1. Cs3Pb2I2Br5 [I4/mmm, no. 139]: r²SCAN+rVV10 calculated gap's slope with the logarithm of the volume 1.20 eV, gap's slope with pressure -72.2 meV per GPa, calculated least direct gap's slope with the logarithm of the volume 1.20 eV
2. sodium gold fluoride (NaAuF4) [P4/mbm, no. 127]: DFT (r2SCAN) calculated gap's slope with the logarithm of the volume 1.38 eV, gap's slope with pressure -37.8 meV per GPa, calculated least direct gap's slope with the logarithm of the volume 1.29 eV